Simulation summary

1. AgCu2Al3O6 (C2/m), -0.5% biaxial strain in the (001) plane: PBEsol volume 10.2 Å³/atom
2. barium silver oxide BaAg2O2 (I4_1/amd), +0.5% biaxial strain in the (110) plane: PW91 (remark: doubtful: the differences between the cells may be largely numerical noise or rounding) hole mass (harmonic mean over directions) 0.688 m_e
3. Zn6S3SeTe2 (P3m1), +1.6% biaxial strain in the (0001) plane: PBEsol strain normal to the (0001) plane -0.903 %
4. In3Na5O4 (Cm): r2SCAN (remark: doubtful: it includes the strain energy of another functional's geometry) formation energy -1.02 eV/atom